First-principles data

| Compound | Space group | measured | Functional | Result |
|---|---|---|---|---|
| rhombohedral Ac2SeCl2 | #166 | - | HSE06 | calculated band gap 0.00 eV |
| alpha-BaSn(PO4)2 | - | optical gap = 3.65 eV (UV absorption edge, UV-Vis absorption) | HSE06 | calculated band gap 5.94 eV |
| hexagonal LaUCl6 | #174 | - | r²SCAN+U | electron density of states mass 22 m_e; effective density of conduction states at 300 K 2.6e+21 per cm³; distance to the next conduction band of its spin 0.00 eV; hole density of states mass 18 m_e; effective density of valence states at 300 K 2e+21 per cm³; distance to the next valence band of its spin 0.06 eV |
| InSn | P21/m | - | r2SCAN | absorption of a small sphere in water (400 to 700 nm) 4.9 μm²/μm³; absorption of a small sphere in water (700 to 1350 nm) 1.5 μm²/μm³ |